First-principles data

compound, symmetry, method, remark, excess enthalpy over a mechanical mixture of P-62m Fe6BGe2 and P-62m Fe6BSi2 [meV atom⁻¹]
Fe6BSiGe, P-6, DFT (LDA), doubtful: it includes the strain energy of another functional's geometry, 0.082